- CdHgS2 (C2): rVV10 density ρ 6.676 g/cm³, ⟨dNN⟩ 2.484 angstrom, lattice parameter a 20.52 angstrom, unit-cell parameter b 4.114 angstrom, c-axis lattice parameter 7.106 angstrom, conventional unit cell angle β 110.2 degrees
- trigonal AsLaO₆Pt (P312, No. 149), on the lattice of LaPtSbO6: LDA (remark: without LO-TO splitting) ω_max(Γ) 667 cm⁻¹